DFT results

Task: estimate the DFT-HSE06 result for a 2D form of TiSnSSe3.
Answer: WF 5.95 eV

Q: What does DFT-PBEsol give for a 2D form of PdTa2S4Se2 (+1% biaxial strain in its plane)?
A: The WF is 5.68 eV.

Task: estimate the DFT-PBE result for a 2D form of Hf3SnSe2S6 (+3% biaxial strain in its plane).
Answer: WF 6.48 eV

Task: estimate the DFT-PBEsol result for a sheet of TaMoSe3Te (remark: doubtful).
Answer: WF 5.44 eV

Q: What does PBEsol+SOC give for a 2D form of ZrReSe4?
A: The WF is 5.38 eV.

Task: estimate the DFT-PBEsol result for a 2D form of ZrSnSe2Te2 (+1.2% uniaxial strain along a shortest lattice vector).
Answer: WF 5.43 eV

Q: What does DFT-PBE give for a 2D form of TaWTe4 (+1.5% biaxial strain in its plane)?
A: The WF is 4.90 eV.

Task: estimate the SCAN result for a 2D form of W4Te3S5 (-1.5% biaxial strain in its plane) (remark: doubtful).
Answer: WF 5.09 eV

Task: estimate the PBE+rVV10L result for a 2D form of SnZrTe4 (+2% biaxial strain in its plane).
Answer: WF 5.40 eV

Task: estimate the DFT-PBEsol result for a 2D form of FeCoO4 (+3% biaxial strain in its plane).
Answer: WF 7.30 eV

Q: What does DFT-r2SCAN give for a sheet of NbZrS2Te2 (+1.2% biaxial strain in its plane)?
A: The WF is 4.91 eV.

Task: estimate the PW91 result for a 2D form of WHfS4.
Answer: WF 6.15 eV